formula  symmetry  case  method  volume [Å³/atom]
LiNbO3-type ZnTiO3  R3c  -1.5% biaxial strain in the (0001) plane  r2SCAN meta-GGA  10.1